Relaxed structures from a DFT study of ZnEt2 adsorbed on bare tetragonal W2N(001), of the β-Mo2N type

They can include metastable forms and reference structures, such as a clean host or a free molecule. Learned potentials proposed many of the starting structures, and made any amorphous part.

A slab (C4H10N32W64Zn), relaxed in r2SCAN+rVV10 with the first 48 atoms held:
111
Lattice="12.1025 0 0 0 12.1025 0 0 0 30" pbc="T T F"
W 3.026 0 5
W 9.077 0 5
W 0 3.026 5
W 6.051 3.026 5
W 3.026 6.051 5
W 9.077 6.051 5
W 0 9.077 5
W 6.051 9.077 5
N 4.538 1.513 5.143
N 10.59 1.513 5.143
N 1.513 4.538 5.143
N 7.564 4.538 5.143
N 4.538 7.564 5.143
N 10.59 7.564 5.143
N 1.513 10.59 5.143
N 7.564 10.59 5.143
W 0 0 5.286
W 6.051 0 5.286
W 3.026 3.026 5.286
W 9.077 3.026 5.286
W 0 6.051 5.286
W 6.051 6.051 5.286
W 3.026 9.077 5.286
W 9.077 9.077 5.286
W 1.513 1.513 6.96
W 7.564 1.513 6.96
W 4.538 4.538 6.96
W 10.59 4.538 6.96
W 1.513 7.564 6.96
W 7.564 7.564 6.96
W 4.538 10.59 6.96
W 10.59 10.59 6.96
N 3.026 0 7.103
N 9.077 0 7.103
N 0 3.026 7.103
N 6.051 3.026 7.103
N 3.026 6.051 7.103
N 9.077 6.051 7.103
N 0 9.077 7.103
N 6.051 9.077 7.103
W 4.538 1.513 7.246
W 10.59 1.513 7.246
W 1.513 4.538 7.246
W 7.564 4.538 7.246
W 4.538 7.564 7.246
W 10.59 7.564 7.246
W 1.513 10.59 7.246
W 7.564 10.59 7.246
W 6.05 0.004 9.055
N 1.501 1.498 9.062
N 7.564 1.505 9.067
N 4.53 4.535 9.08
N 10.582 4.534 9.072
W -0.001 6.048 9.139
W 6.052 6.055 9.14
N 1.522 7.568 9.08
N 7.572 7.569 9.072
N 4.55 10.606 9.063
N 10.591 10.598 9.068
W 0 12.099 9.055
W 2.998 2.998 9.155
W 9.066 3.014 9.157
W 3.053 9.106 9.157
W 9.088 9.089 9.157
W 9.077 0 9.335
W 6.063 3.039 9.325
W 3.027 6.053 9.338
W 9.078 6.052 9.331
W 12.091 9.063 9.325
W 3.025 0.001 9.358
W 0.004 3.051 9.352
W 6.048 9.052 9.352
W 4.581 1.473 11.018
W 10.618 1.487 10.961
W 7.548 4.549 10.976
W 1.5 4.597 10.96
W 4.552 7.508 10.96
W 10.607 7.554 10.976
W 1.47 10.631 11.018
W 7.536 10.616 10.96
W 7.621 1.594 11.075
W 4.569 4.523 11.079
W 10.57 4.557 11.072
W 7.584 7.545 11.072
W 1.482 7.579 11.078
W 10.532 10.508 11.076
N 12.077 0.004 11.162
W 1.589 1.639 11.187
W 4.462 10.464 11.187
N 6.077 12.099 11.162
N 3.058 3.123 11.34
N 2.992 8.98 11.341
N 9.092 3.071 11.383
N 6.068 6.045 11.383
N 12.085 6.057 11.383
N 9.061 9.031 11.383
Zn 3.025 0.001 12.603
H 10.823 1.818 13.06
H 7.332 10.283 13.06
C 0.905 2.2 13.249
C 5.148 9.904 13.249
H 0.762 3.297 13.259
H 5.291 8.807 13.261
H 11.767 0.471 13.748
C 11.707 1.559 13.71
C 6.448 10.547 13.708
H 6.388 11.636 13.739
H 1.664 2.03 14.021
H 4.389 10.076 14.019
H 11.36 1.923 14.684
H 6.795 10.188 14.684

A slab (C4H10N32W64Zn), relaxed in r2SCAN+rVV10 with the first 48 atoms held:
111
Lattice="12.1025 0 0 0 12.1025 0 0 0 30" pbc="T T F"
W 3.026 0 5
W 9.077 0 5
W 0 3.026 5
W 6.051 3.026 5
W 3.026 6.051 5
W 9.077 6.051 5
W 0 9.077 5
W 6.051 9.077 5
N 4.538 1.513 5.143
N 10.59 1.513 5.143
N 1.513 4.538 5.143
N 7.564 4.538 5.143
N 4.538 7.564 5.143
N 10.59 7.564 5.143
N 1.513 10.59 5.143
N 7.564 10.59 5.143
W 0 0 5.286
W 6.051 0 5.286
W 3.026 3.026 5.286
W 9.077 3.026 5.286
W 0 6.051 5.286
W 6.051 6.051 5.286
W 3.026 9.077 5.286
W 9.077 9.077 5.286
W 1.513 1.513 6.96
W 7.564 1.513 6.96
W 4.538 4.538 6.96
W 10.59 4.538 6.96
W 1.513 7.564 6.96
W 7.564 7.564 6.96
W 4.538 10.59 6.96
W 10.59 10.59 6.96
N 3.026 0 7.103
N 9.077 0 7.103
N 0 3.026 7.103
N 6.051 3.026 7.103
N 3.026 6.051 7.103
N 9.077 6.051 7.103
N 0 9.077 7.103
N 6.051 9.077 7.103
W 4.538 1.513 7.246
W 10.59 1.513 7.246
W 1.513 4.538 7.246
W 7.564 4.538 7.246
W 4.538 7.564 7.246
W 10.59 7.564 7.246
W 1.513 10.59 7.246
W 7.564 10.59 7.246
W 12.089 0.007 9.137
N 1.506 1.521 9.073
N 7.562 1.499 9.074
W 3.022 3.04 9.14
W 9.081 3.011 9.14
N 10.597 4.53 9.073
N 4.54 4.553 9.074
W 0.014 6.045 9.137
W 6.04 6.071 9.141
N 1.526 7.565 9.073
N 7.553 7.573 9.067
W 3.047 9.065 9.147
W 9.056 9.088 9.146
N 4.549 10.581 9.068
N 10.577 10.589 9.073
W 6.062 12.083 9.141
W 3.008 0.019 9.317
W 0 3.026 9.35
W 6.051 3.026 9.331
W 9.095 6.032 9.316
W 0 9.077 9.329
W 9.086 0.009 9.354
W 3.017 6.043 9.354
W 6.051 9.077 9.351
W 4.526 1.515 10.974
W 10.586 1.506 10.987
W 1.516 4.545 10.987
W 7.577 4.536 10.974
W 10.596 7.547 10.973
W 1.506 10.606 10.973
W 1.526 1.502 11.079
W 7.565 1.568 11.078
W 4.538 4.484 11.078
W 10.577 4.55 11.079
W 7.637 7.512 11.072
W 1.465 7.572 11.077
W 4.57 7.587 11.055
W 4.465 10.642 11.073
W 7.533 10.566 11.055
W 10.638 10.582 11.076
N 6.037 0.052 11.305
N 6.066 6 11.306
N 2.965 9.087 11.322
N 9.137 9.066 11.321
N 0.003 0.016 11.365
N 3.009 3.019 11.37
N 9.094 3.032 11.37
N 12.1 6.035 11.365
Zn 6.052 9.077 12.662
H 3.88 7.212 13.138
H 8.228 10.941 13.139
C 4.722 7.786 13.583
C 7.383 10.368 13.582
H 6.052 6.095 13.918
H 6.063 12.067 13.916
H 4.181 8.556 14.145
H 7.921 9.596 14.144
C 5.502 6.841 14.494
C 6.603 11.314 14.493
H 6.234 7.38 15.101
H 5.863 10.777 15.091
H 4.839 6.306 15.183
H 7.264 11.84 15.19

A slab (C4H10N32W64Zn), relaxed in r2SCAN+rVV10 with the first 48 atoms held:
111
Lattice="12.1025 0 0 0 12.1025 0 0 0 30" pbc="T T F"
W 3.026 0 5
W 9.077 0 5
W 0 3.026 5
W 6.051 3.026 5
W 3.026 6.051 5
W 9.077 6.051 5
W 0 9.077 5
W 6.051 9.077 5
N 4.538 1.513 5.143
N 10.59 1.513 5.143
N 1.513 4.538 5.143
N 7.564 4.538 5.143
N 4.538 7.564 5.143
N 10.59 7.564 5.143
N 1.513 10.59 5.143
N 7.564 10.59 5.143
W 0 0 5.286
W 6.051 0 5.286
W 3.026 3.026 5.286
W 9.077 3.026 5.286
W 0 6.051 5.286
W 6.051 6.051 5.286
W 3.026 9.077 5.286
W 9.077 9.077 5.286
W 1.513 1.513 6.96
W 7.564 1.513 6.96
W 4.538 4.538 6.96
W 10.59 4.538 6.96
W 1.513 7.564 6.96
W 7.564 7.564 6.96
W 4.538 10.59 6.96
W 10.59 10.59 6.96
N 3.026 0 7.103
N 9.077 0 7.103
N 0 3.026 7.103
N 6.051 3.026 7.103
N 3.026 6.051 7.103
N 9.077 6.051 7.103
N 0 9.077 7.103
N 6.051 9.077 7.103
W 4.538 1.513 7.246
W 10.59 1.513 7.246
W 1.513 4.538 7.246
W 7.564 4.538 7.246
W 4.538 7.564 7.246
W 10.59 7.564 7.246
W 1.513 10.59 7.246
W 7.564 10.59 7.246
W 3.047 3.037 9.045
N 4.538 4.533 9.049
W 6.074 0.008 9.124
N 1.536 1.537 9.067
N 7.565 1.522 9.069
W 9.076 3.018 9.106
N 10.589 4.537 9.07
W 12.089 6.047 9.145
N 1.51 7.564 9.069
N 7.56 7.555 9.081
W 3.024 9.081 9.139
W 9.08 9.066 9.14
N 4.539 10.6 9.067
N 10.612 10.599 9.081
W 0.028 0.022 9.165
W 6.03 6.016 9.158
W 12.094 3.006 9.341
W 3.031 6.068 9.348
W 9.081 6.06 9.342
W 6.057 9.082 9.329
W 12.093 9.07 9.336
W 3.019 12.097 9.344
W 9.081 12.081 9.331
W 6.069 3.065 9.352
W 4.483 1.516 11.043
W 10.573 1.513 10.98
W 1.527 4.527 10.951
W 7.565 4.511 11.031
W 4.543 7.612 10.962
W 10.583 7.563 10.977
W 1.505 10.557 10.966
W 7.561 10.581 10.979
W 1.419 1.414 11.097
W 7.553 1.493 11.102
N 2.983 3.021 11.141
W 10.621 4.555 11.073
W 1.503 7.569 11.066
W 7.572 7.593 11.081
W 4.528 10.548 11.066
W 10.553 10.565 11.081
N 9.116 3.014 11.248
W 4.583 4.626 11.191
N 6.069 6.137 11.343
N 6.056 12.034 11.286
N 12.101 6.071 11.36
N 3.006 9.073 11.379
N 9.076 9.062 11.383
N 12.037 12.027 11.384
Zn 6.1 3 12.646
H 1.996 0.668 13.05
H 1.793 4.434 13.052
C 4.095 1.249 13.256
H 2.246 6.162 13.302
C 3.981 4.828 13.35
H 4.425 0.225 13.479
H 2.253 2.412 13.507
C 2.624 1.394 13.637
C 2.505 5.136 13.585
H 4.569 5.64 13.797
H 4.661 1.852 13.991
H 4.21 3.95 13.968
H 2.178 4.989 14.622
H 2.393 1.107 14.67

A slab (C4H10N32W64Zn), relaxed in r2SCAN+rVV10 with the first 48 atoms held:
111
Lattice="12.1025 0 0 0 12.1025 0 0 0 30" pbc="T T F"
W 3.026 0 5
W 9.077 0 5
W 0 3.026 5
W 6.051 3.026 5
W 3.026 6.051 5
W 9.077 6.051 5
W 0 9.077 5
W 6.051 9.077 5
N 4.538 1.513 5.143
N 10.59 1.513 5.143
N 1.513 4.538 5.143
N 7.564 4.538 5.143
N 4.538 7.564 5.143
N 10.59 7.564 5.143
N 1.513 10.59 5.143
N 7.564 10.59 5.143
W 0 0 5.286
W 6.051 0 5.286
W 3.026 3.026 5.286
W 9.077 3.026 5.286
W 0 6.051 5.286
W 6.051 6.051 5.286
W 3.026 9.077 5.286
W 9.077 9.077 5.286
W 1.513 1.513 6.96
W 7.564 1.513 6.96
W 4.538 4.538 6.96
W 10.59 4.538 6.96
W 1.513 7.564 6.96
W 7.564 7.564 6.96
W 4.538 10.59 6.96
W 10.59 10.59 6.96
N 3.026 0 7.103
N 9.077 0 7.103
N 0 3.026 7.103
N 6.051 3.026 7.103
N 3.026 6.051 7.103
N 9.077 6.051 7.103
N 0 9.077 7.103
N 6.051 9.077 7.103
W 4.538 1.513 7.246
W 10.59 1.513 7.246
W 1.513 4.538 7.246
W 7.564 4.538 7.246
W 4.538 7.564 7.246
W 10.59 7.564 7.246
W 1.513 10.59 7.246
W 7.564 10.59 7.246
N 1.512 1.515 9.034
W 0.016 0.015 9.083
N 7.558 1.51 9.075
N 4.534 4.531 9.082
N 10.596 4.543 9.081
W 6.055 6.038 9.141
N 1.521 7.572 9.06
N 7.583 7.569 9.076
W 3.043 9.091 9.08
W 9.097 9.082 9.144
N 4.53 10.593 9.067
N 10.613 10.606 9.065
W 6.034 12.091 9.125
W 3.006 2.995 9.151
W 9.075 3.022 9.154
W 0.011 6.065 9.158
W 3.04 0.043 9.348
W 9.077 0.005 9.331
W 6.065 3.042 9.343
W 9.059 6.036 9.34
W 3.02 6.059 9.339
W 6.049 9.056 9.327
W 12.091 9.066 9.34
W 12.098 3.025 9.362
W 4.535 1.5 11.03
W 10.607 1.489 10.981
W 7.557 4.538 10.984
W 1.52 4.571 10.969
W 10.564 7.548 10.967
W 4.53 7.573 10.972
W 1.496 10.563 11.036
W 7.569 10.585 10.965
W 7.59 1.526 11.076
W 10.567 4.532 11.08
W 4.542 4.577 11.082
W 1.449 7.524 11.088
W 7.523 7.559 11.078
W 10.483 10.521 11.067
W 4.588 10.637 11.102
W 1.552 1.55 11.185
N 3.043 9.027 11.195
N 12.059 12.074 11.194
N 6.118 0.006 11.292
N 3.034 3.088 11.326
N 9.066 3.037 11.376
N 6.053 6.044 11.377
N 12.061 6.022 11.387
N 9.033 9.02 11.384
Zn 3.065 12.058 12.67
H 11.068 2.159 13.069
H 0.92 8.072 13.141
C 1.236 10.238 13.263
C 1.099 1.753 13.389
H 0.168 10.451 13.432
H 11.43 0.492 13.637
H 1.384 2.784 13.637
H 2.59 8.561 13.643
C 11.728 1.537 13.727
C 1.532 8.815 13.723
H 1.734 10.898 14.003
H 1.664 1.159 14.129
H 11.45 1.867 14.735
H 1.217 8.609 14.753

A slab (C4H10N32W64Zn), relaxed in r2SCAN+rVV10 with the first 48 atoms held:
111
Lattice="12.1025 0 0 0 12.1025 0 0 0 30" pbc="T T F"
W 3.026 0 5
W 9.077 0 5
W 0 3.026 5
W 6.051 3.026 5
W 3.026 6.051 5
W 9.077 6.051 5
W 0 9.077 5
W 6.051 9.077 5
N 4.538 1.513 5.143
N 10.59 1.513 5.143
N 1.513 4.538 5.143
N 7.564 4.538 5.143
N 4.538 7.564 5.143
N 10.59 7.564 5.143
N 1.513 10.59 5.143
N 7.564 10.59 5.143
W 0 0 5.286
W 6.051 0 5.286
W 3.026 3.026 5.286
W 9.077 3.026 5.286
W 0 6.051 5.286
W 6.051 6.051 5.286
W 3.026 9.077 5.286
W 9.077 9.077 5.286
W 1.513 1.513 6.96
W 7.564 1.513 6.96
W 4.538 4.538 6.96
W 10.59 4.538 6.96
W 1.513 7.564 6.96
W 7.564 7.564 6.96
W 4.538 10.59 6.96
W 10.59 10.59 6.96
N 3.026 0 7.103
N 9.077 0 7.103
N 0 3.026 7.103
N 6.051 3.026 7.103
N 3.026 6.051 7.103
N 9.077 6.051 7.103
N 0 9.077 7.103
N 6.051 9.077 7.103
W 4.538 1.513 7.246
W 10.59 1.513 7.246
W 1.513 4.538 7.246
W 7.564 4.538 7.246
W 4.538 7.564 7.246
W 10.59 7.564 7.246
W 1.513 10.59 7.246
W 7.564 10.59 7.246
N 1.509 1.494 9.018
W 0.01 0.012 9.06
W 6.046 0.001 9.106
N 7.56 1.511 9.069
W 9.074 3.025 9.113
N 4.519 4.54 9.075
N 10.601 4.536 9.066
W 6.05 6.058 9.138
N 1.513 7.563 9.07
N 7.574 7.572 9.08
N 4.529 10.593 9.072
N 10.601 10.607 9.068
W 2.984 2.997 9.153
W 0.007 6.042 9.151
W 3.03 9.085 9.15
W 9.103 9.11 9.159
W 9.079 0 9.344
W 6.038 3.032 9.324
W 3.029 6.051 9.335
W 9.08 6.052 9.334
W 6.048 9.069 9.334
W 3.016 0.022 9.361
W 0.026 3.014 9.361
W 0.002 9.066 9.352
W 10.573 1.446 11.004
W 4.569 1.519 10.968
W 7.556 4.546 10.967
W 1.524 4.562 10.994
W 10.601 7.513 10.964
W 4.553 7.559 10.971
W 1.474 10.595 10.97
W 7.547 10.615 11.027
W 7.582 1.54 11.1
W 4.586 4.548 11.073
W 10.573 4.527 11.066
W 7.541 7.546 11.079
W 1.538 7.574 11.069
W 4.525 10.565 11.075
N 0.026 0.01 11.17
W 1.558 1.633 11.188
W 10.508 10.483 11.197
N 6.014 0.013 11.264
N 3.094 3.07 11.331
N 9.066 3.067 11.284
N 9.038 8.982 11.34
N 0.005 6.043 11.365
N 6.047 6.056 11.38
N 3.043 9.058 11.365
Zn 9.043 0.029 12.668
H 1.272 10.072 13.018
H 1.759 4.191 13.165
C 11.179 9.886 13.25
C 1.391 2.001 13.343
H 11.231 8.778 13.27
H 0.054 3.717 13.486
C 1.096 3.455 13.701
C 0.43 10.426 13.681
H 0.458 11.513 13.71
H 0.602 1.386 13.789
H 2.329 1.695 13.823
H 10.45 10.122 14.032
H 1.291 3.711 14.75
H 0.77 10.049 14.653

A slab (C4H10N32W64Zn), relaxed in r2SCAN+rVV10 with the first 48 atoms held:
111
Lattice="12.1025 0 0 0 12.1025 0 0 0 30" pbc="T T F"
W 3.026 0 5
W 9.077 0 5
W 0 3.026 5
W 6.051 3.026 5
W 3.026 6.051 5
W 9.077 6.051 5
W 0 9.077 5
W 6.051 9.077 5
N 4.538 1.513 5.143
N 10.59 1.513 5.143
N 1.513 4.538 5.143
N 7.564 4.538 5.143
N 4.538 7.564 5.143
N 10.59 7.564 5.143
N 1.513 10.59 5.143
N 7.564 10.59 5.143
W 0 0 5.286
W 6.051 0 5.286
W 3.026 3.026 5.286
W 9.077 3.026 5.286
W 0 6.051 5.286
W 6.051 6.051 5.286
W 3.026 9.077 5.286
W 9.077 9.077 5.286
W 1.513 1.513 6.96
W 7.564 1.513 6.96
W 4.538 4.538 6.96
W 10.59 4.538 6.96
W 1.513 7.564 6.96
W 7.564 7.564 6.96
W 4.538 10.59 6.96
W 10.59 10.59 6.96
N 3.026 0 7.103
N 9.077 0 7.103
N 0 3.026 7.103
N 6.051 3.026 7.103
N 3.026 6.051 7.103
N 9.077 6.051 7.103
N 0 9.077 7.103
N 6.051 9.077 7.103
W 4.538 1.513 7.246
W 10.59 1.513 7.246
W 1.513 4.538 7.246
W 7.564 4.538 7.246
W 4.538 7.564 7.246
W 10.59 7.564 7.246
W 1.513 10.59 7.246
W 7.564 10.59 7.246
N 1.521 7.581 9.034
N 4.531 10.581 9.03
N 1.516 1.503 9.066
N 7.567 1.507 9.079
W 3.038 3.025 9.11
W 9.085 3.029 9.142
N 4.533 4.54 9.071
N 10.6 4.558 9.075
W 6.049 6.046 9.108
W 0.026 6.082 9.142
N 7.559 7.569 9.073
W 3.029 9.066 9.058
N 10.587 10.585 9.079
W 0 12.099 9.149
W 9.071 9.071 9.156
W 6.028 12.067 9.16
W 9.067 -0.001 9.338
W 6.056 3.027 9.332
W 12.088 3.015 9.324
W 9.068 6.049 9.342
W 3.014 6.074 9.345
W 3.051 -0.001 9.359
W 6.042 9.114 9.357
W 12.096 9.068 9.365
W 4.556 1.542 10.971
W 10.59 1.517 10.974
W 1.527 4.515 11.015
W 7.566 4.542 10.973
W 4.492 7.539 11.009
W 10.564 7.564 10.987
W 1.531 10.586 10.953
W 7.575 10.604 10.989
W 1.464 1.522 11.063
W 7.558 1.54 11.078
W 10.557 4.484 11.073
W 4.515 4.573 11.112
W 7.549 7.597 11.076
W 10.585 10.605 11.08
W 1.457 7.48 11.191
N 3.026 9.1 11.164
W 4.58 10.687 11.19
N 3.041 2.977 11.268
N 6.094 6.041 11.264
N 12.027 6.001 11.289
N 6.097 0.042 11.388
N 12.09 0.006 11.37
N 9.065 3.002 11.382
N 9.062 9.099 11.375
Zn 3.029 6.018 12.714
H 11.081 8.096 13.148
H 1.931 10.628 13.103
C 4.143 10.695 13.335
C 1.123 7.697 13.421
H 2.593 0.123 13.527
H 1.437 8.717 13.662
H 4.29 9.673 13.706
C 2.735 11.154 13.694
H 11.459 6.454 13.755
C 11.76 7.501 13.811
H 4.859 11.322 13.88
H 1.693 7.089 14.149
H 2.438 10.924 14.725
H 11.52 7.864 14.817

The free adsorbate (C4H10Zn), relaxed in r2SCAN+rVV10:
15
C4H10Zn
Zn 0 0 -0.56
C -0.925 -2.563 0.479
C -1.251 -1.468 -0.545
H -1.655 -3.377 0.452
H 0.056 -3.007 0.301
H -0.918 -2.174 1.5
H -2.253 -1.067 -0.358
H -1.291 -1.898 -1.552
C 0.925 2.563 0.479
C 1.252 1.468 -0.544
H 0.916 2.175 1.5
H 1.654 3.378 0.453
H -0.057 3.007 0.299
H 1.294 1.897 -1.551
H 2.254 1.067 -0.355

A slab (C4H10N32W64Zn), relaxed in rev-vdW-DF2 with the first 48 atoms held:
111
Lattice="12.1522 0 0 0 12.1522 0 0 0 30.123" pbc="T T F"
W 3.038 0 5.021
W 9.114 0 5.021
W 0 3.038 5.021
W 6.076 3.038 5.021
W 3.038 6.076 5.021
W 9.114 6.076 5.021
W 0 9.114 5.021
W 6.076 9.114 5.021
N 4.557 1.519 5.164
N 10.633 1.519 5.164
N 1.519 4.557 5.164
N 7.595 4.557 5.164
N 4.557 7.595 5.164
N 10.633 7.595 5.164
N 1.519 10.633 5.164
N 7.595 10.633 5.164
W 0 0 5.308
W 6.076 0 5.308
W 3.038 3.038 5.308
W 9.114 3.038 5.308
W 0 6.076 5.308
W 6.076 6.076 5.308
W 3.038 9.114 5.308
W 9.114 9.114 5.308
W 1.519 1.519 6.989
W 7.595 1.519 6.989
W 4.557 4.557 6.989
W 10.633 4.557 6.989
W 1.519 7.595 6.989
W 7.595 7.595 6.989
W 4.557 10.633 6.989
W 10.633 10.633 6.989
N 3.038 0 7.132
N 9.114 0 7.132
N 0 3.038 7.132
N 6.076 3.038 7.132
N 3.038 6.076 7.132
N 9.114 6.076 7.132
N 0 9.114 7.132
N 6.076 9.114 7.132
W 4.557 1.519 7.276
W 10.633 1.519 7.276
W 1.519 4.557 7.276
W 7.595 4.557 7.276
W 4.557 7.595 7.276
W 10.633 7.595 7.276
W 1.519 10.633 7.276
W 7.595 10.633 7.276
N 1.513 1.526 9.116
N 7.594 1.508 9.118
N 10.639 4.55 9.116
N 4.558 4.568 9.118
N 1.528 7.595 9.117
N 7.586 7.603 9.11
N 4.566 10.625 9.11
N 10.623 10.633 9.117
W 12.143 0.005 9.176
W 3.035 3.048 9.179
W 9.117 3.028 9.179
W 0.009 6.071 9.176
W 6.066 6.092 9.186
W 3.054 9.103 9.189
W 9.098 9.125 9.189
W 6.086 12.136 9.186
W 3.022 0.016 9.362
W 9.123 0.009 9.394
W 0 3.038 9.392
W 6.076 3.038 9.377
W 3.029 6.067 9.394
W 9.13 6.06 9.362
W 0 9.114 9.376
W 6.076 9.114 9.385
W 4.545 1.521 11.038
W 10.628 1.512 11.048
W 1.524 4.564 11.048
W 7.607 4.555 11.038
W 10.641 7.578 11.037
W 1.511 10.65 11.037
W 1.531 1.511 11.135
W 7.598 1.565 11.134
W 4.554 4.511 11.134
W 10.622 4.565 11.135
W 7.66 7.549 11.125
W 1.479 7.598 11.132
W 4.59 7.62 11.112
W 7.562 10.608 11.112
W 10.674 10.63 11.132
W 4.492 10.679 11.125
N 0.001 0.017 11.403
N 6.062 0.044 11.356
N 3.024 3.034 11.408
N 9.128 3.042 11.408
N 6.09 6.031 11.356
N -0.001 6.059 11.403
N 2.983 9.126 11.366
N 9.169 9.102 11.365
Zn 6.076 9.114 12.76
H 3.885 7.233 13.191
H 8.271 10.996 13.191
C 4.725 7.81 13.661
C 7.43 10.42 13.659
H 6.082 6.127 14
H 6.074 12.104 13.999
H 4.171 8.583 14.22
H 7.982 9.646 14.219
C 5.495 6.856 14.578
C 6.66 11.374 14.576
H 4.814 6.289 15.236
H 6.2 7.4 15.225
H 5.953 10.83 15.223
H 7.34 11.939 15.236

A slab (C4H10N32W64Zn), relaxed in vdW-DF2 with the first 48 atoms held:
111
Lattice="12.4571 0 0 0 12.4571 0 0 0 30.879" pbc="T T F"
W 3.115 0 5.146
W 9.343 0 5.146
W 0 3.115 5.146
W 6.228 3.115 5.146
W 3.115 6.228 5.146
W 9.343 6.228 5.146
W 0 9.343 5.146
W 6.228 9.343 5.146
N 4.671 1.557 5.294
N 10.9 1.557 5.294
N 1.557 4.671 5.294
N 7.786 4.671 5.294
N 4.671 7.786 5.294
N 10.9 7.786 5.294
N 1.557 10.9 5.294
N 7.786 10.9 5.294
W 0 0 5.441
W 6.228 0 5.441
W 3.115 3.115 5.441
W 9.343 3.115 5.441
W 0 6.228 5.441
W 6.228 6.228 5.441
W 3.115 9.343 5.441
W 9.343 9.343 5.441
W 1.557 1.557 7.164
W 7.786 1.557 7.164
W 4.671 4.671 7.164
W 10.9 4.671 7.164
W 1.557 7.786 7.164
W 7.786 7.786 7.164
W 4.671 10.9 7.164
W 10.9 10.9 7.164
N 3.115 0 7.311
N 9.343 0 7.311
N 0 3.115 7.311
N 6.228 3.115 7.311
N 3.115 6.228 7.311
N 9.343 6.228 7.311
N 0 9.343 7.311
N 6.228 9.343 7.311
W 4.671 1.557 7.458
W 10.9 1.557 7.458
W 1.557 4.671 7.458
W 7.786 4.671 7.458
W 4.671 7.786 7.458
W 10.9 7.786 7.458
W 1.557 10.9 7.458
W 7.786 10.9 7.458
N 4.694 10.909 9.334
W 6.219 12.443 9.274
W 0.002 -0.001 9.362
N 7.772 1.532 9.358
N 1.561 1.555 9.358
W 3.112 3.122 9.415
W 9.326 3.111 9.427
N 4.681 4.684 9.363
N 10.891 4.661 9.369
W 6.221 6.236 9.362
W 12.449 6.217 9.367
N 1.563 7.784 9.359
N 7.774 7.797 9.353
W 9.347 9.33 9.406
W 3.129 9.359 9.421
N 10.902 10.915 9.351
W 9.342 0 9.689
W 0.009 3.113 9.677
W 6.237 3.116 9.674
W 3.11 6.219 9.678
W 9.351 6.236 9.669
W 6.174 9.32 9.704
W 12.446 9.325 9.657
W 3.109 12.429 9.681
W 4.745 1.493 11.308
W 10.98 1.508 11.321
W 1.512 4.718 11.333
W 7.726 4.749 11.335
W 10.95 7.743 11.335
W 1.494 10.95 11.336
W 1.635 1.608 11.43
W 7.899 1.718 11.437
W 4.599 4.552 11.44
W 10.869 4.631 11.443
W 4.727 7.735 11.352
W 1.562 7.795 11.427
W 7.862 7.826 11.424
W 10.861 10.799 11.419
W 7.742 11.008 11.382
N 6.226 0.007 11.458
W 4.446 10.761 11.526
N 6.211 6.233 11.62
N 12.448 12.448 11.628
N 3.098 3.097 11.74
N 9.389 3.178 11.747
N 12.455 6.213 11.662
N 3.017 9.255 11.741
N 9.372 9.299 11.696
C 7.923 11.251 13.627
H 8.175 0.991 13.695
H 8.945 10.958 13.897
H 7.268 10.509 14.1
C 7.627 0.177 14.233
H 6.566 0.429 14.202
Zn 4.362 11.009 14.186
H 7.964 0.274 15.272
C 4.425 11.101 16.215
H 6.493 10.42 16.515
H 4.616 12.145 16.487
H 5.307 9.12 16.571
H 3.421 10.854 16.575
C 5.481 10.165 16.843
H 5.473 10.22 17.938

A slab (C4H10N32W64Zn), relaxed in rev-vdW-DF2 with the first 48 atoms held:
111
Lattice="12.1522 0 0 0 12.1522 0 0 0 30.123" pbc="T T F"
W 3.038 0 5.021
W 9.114 0 5.021
W 0 3.038 5.021
W 6.076 3.038 5.021
W 3.038 6.076 5.021
W 9.114 6.076 5.021
W 0 9.114 5.021
W 6.076 9.114 5.021
N 4.557 1.519 5.164
N 10.633 1.519 5.164
N 1.519 4.557 5.164
N 7.595 4.557 5.164
N 4.557 7.595 5.164
N 10.633 7.595 5.164
N 1.519 10.633 5.164
N 7.595 10.633 5.164
W 0 0 5.308
W 6.076 0 5.308
W 3.038 3.038 5.308
W 9.114 3.038 5.308
W 0 6.076 5.308
W 6.076 6.076 5.308
W 3.038 9.114 5.308
W 9.114 9.114 5.308
W 1.519 1.519 6.989
W 7.595 1.519 6.989
W 4.557 4.557 6.989
W 10.633 4.557 6.989
W 1.519 7.595 6.989
W 7.595 7.595 6.989
W 4.557 10.633 6.989
W 10.633 10.633 6.989
N 3.038 0 7.132
N 9.114 0 7.132
N 0 3.038 7.132
N 6.076 3.038 7.132
N 3.038 6.076 7.132
N 9.114 6.076 7.132
N 0 9.114 7.132
N 6.076 9.114 7.132
W 4.557 1.519 7.276
W 10.633 1.519 7.276
W 1.519 4.557 7.276
W 7.595 4.557 7.276
W 4.557 7.595 7.276
W 10.633 7.595 7.276
W 1.519 10.633 7.276
W 7.595 10.633 7.276
W 0.01 0.006 9.133
N 1.519 1.504 9.054
N 7.593 1.519 9.109
N 4.541 4.56 9.118
N 10.644 4.554 9.113
N 1.518 7.596 9.116
N 7.604 7.601 9.122
N 4.548 10.637 9.118
N 10.639 10.646 9.096
W 6.071 0.003 9.157
W 3.001 3.011 9.186
W 9.112 3.038 9.157
W 0.003 6.07 9.194
W 6.076 6.082 9.182
W 3.039 9.124 9.192
W 9.139 9.144 9.19
W 3.023 0.02 9.407
W 0.021 3.02 9.403
W 6.063 3.041 9.369
W 3.04 6.076 9.377
W 9.12 6.078 9.381
W 0.002 9.107 9.396
W 6.075 9.11 9.378
W 9.113 12.148 9.382
W 4.582 1.533 11.032
W 1.534 4.575 11.048
W 7.592 4.562 11.03
W 4.568 7.594 11.033
W 10.638 7.555 11.029
W 1.493 10.635 11.035
W 7.599 1.531 11.15
W 10.611 1.465 11.061
W 10.625 4.546 11.123
W 4.6 4.571 11.128
W 1.542 7.598 11.126
W 7.567 7.573 11.135
W 4.549 10.613 11.132
W 7.585 10.649 11.078
W 1.538 1.613 11.244
W 10.586 10.551 11.245
N 0.024 0.005 11.259
N 6.04 0.01 11.326
N 9.102 3.071 11.329
N 3.089 3.07 11.358
N 0.005 6.068 11.406
N 6.07 6.079 11.421
N 9.08 9.043 11.36
N 3.052 9.098 11.408
Zn 9.076 0.037 12.779
H 1.238 10.212 13.136
H 1.739 4.179 13.23
H 11.262 8.776 13.273
C 11.19 9.892 13.304
C 1.431 1.973 13.409
H 0.047 3.659 13.599
C 1.106 3.418 13.788
C 0.361 10.435 13.823
H 0.672 1.322 13.874
H 2.401 1.687 13.855
H 0.34 11.522 13.962
H 10.412 10.074 14.066
H 1.33 3.672 14.841
H 0.696 9.967 14.766
